DFT results

| formula | space group | method | result |
|---|---|---|---|
| Ba3Pt7Cu2 | R-3m | r2SCAN | ω_p 2.67 eV; r.m.s. Fermi speed 3.69 ×10⁵ m/s; ρλ 27.7 ×10⁻¹⁶ Ω m²; smallest principal plasma frequency 1.74 eV; maximum plasma frequency 3.03 eV; electrical resistivity times electron mean free path (ρ·λ) for transport along the best axis 22.4 ×10⁻¹⁶ Ω m² |
| monoclinic UAc2Rb3Se6 | C2/m, No. 12 | r2SCAN+rVV10 | CBM effective mass 0.53 m0 |
| trigonal HgRa3Ge2O8 | P-3m1, No. 164 | HSE06 | calculated bandgap energy 3.24 eV |
| tetragonal Al6WTi | P4/mmm, No. 123 | r2SCAN | modulus of rigidity (G) 106 GPa; Young modulus 253 GPa; transverse contraction ratio 0.19; calculated density 5.40 g/cm^3; bulk modulus under hydrostatic loading 137 GPa; universal elastic anisotropy index 0.45 |
| TiW2Rh9 | P4/mmm | r2SCAN | K_0 287 GPa |
| cubic AlRuFeSi | F-43m, No. 216 | r2SCAN | volume-normalised absorption cross-section of a small spherical particle in water over 400–700 nm 14 μm²/μm³; volume-normalised absorption cross-section of a small spherical particle in water over 700–1350 nm 10 μm²/μm³ |
| tetragonal RhMg2Sc2 | I4/mmm, No. 139 | r2SCAN | number of 3d electrons per scandium atom in filled states 1.9; centre of gravity of the occupied Sc 3d states with respect to the Fermi energy -2.02 eV; number of 4d electrons per rhodium atom in filled states 8.4; centre of gravity of the occupied Rh 4d states with respect to the Fermi energy -3.14 eV |
| tetragonal AuAg4Pd4 | I4/mmm, No. 139 | r2SCAN | average Bader charge of Pd -0.10 e; average Bader charge of Ag 0.16 e; average Bader charge of Au -0.25 e |
| TiIr3Al2 | P4/mmm | r2SCAN | electronic density of states N(E_F) with SO coupling 0.33 per eV per atom; spin-orbit-corrected cohesive energy E_coh 6.18 eV/atom |
| triclinic Fe2Ti3NbP6O24 | P1, No. 1 | r2SCAN+U | number of 3p electrons per phosphorus atom in filled states 1.0; occupied P 3p band center relative to the valence band maximum -7.94 eV; number of 2p electrons per oxygen atom in filled states 5.0; occupied O 2p band center relative to the valence band maximum -5.70 eV |
| HfTa4Fe5 | P4/mmm | r2SCAN | lightness in the CIE L*a*b* color space 78; a* coordinate in CIELAB color space 0.00; CIELAB b* (+ yellow, − blue) 0.00; chroma C* 0.00 |
| triclinic Pr2SiO4CN2 | P-1, No. 2 | r2SCAN | bulk-to-shear modulus ratio 2.12; longitudinal speed of sound 5.70 km s⁻¹; shear wave velocity 3.07 km s⁻¹; v_m 3.43 km s⁻¹; Debye temperature 427 K; κ_L,min 1.2 W/m·K |
| tetragonal Sn4Rh3MnSr2 | P-4m2, No. 115 | r2SCAN | formation energy -0.56 eV/atom |
| tetragonal Zn2AuTa | P4/mmm, No. 123 | r2SCAN | modulus of rigidity (G) 55.6 GPa; Young modulus 149 GPa; transverse contraction ratio 0.34; calculated density 13.5 g/cm^3; bulk modulus under hydrostatic loading 153 GPa; universal elastic anisotropy index 1.3 |
| tetragonal AlCuLaGe2 | I-4m2, No. 119 | r2SCAN | reflectivity at 450 nm 51 %; reflectivity at 550 nm 56 %; reflectivity at 633 nm 55 %; reflectivity at 650 nm 55 % |
| rhombohedral AgSr2P | R-3m, No. 166 | r2SCAN+rVV10 | bulk-to-shear modulus ratio 1.70; longitudinal speed of sound 3.63 km s⁻¹; shear wave velocity 2.08 km s⁻¹; v_m 2.31 km s⁻¹; Debye temperature 216 K; κ_L,min 0.43 W/m·K |